Simulation summary

## Ca/O co-doped AlN (4.17% Ca on metal sites, 4.17% O on anion sites) constrained to the flat-layered hexagonal geometry, zero external stress, random alloy modelled by one Al46Ca2N46O2 SQS
r2SCAN+rVV10 results
effective coordination number around O: 3.0
average bond length of O: 1.892 angstrom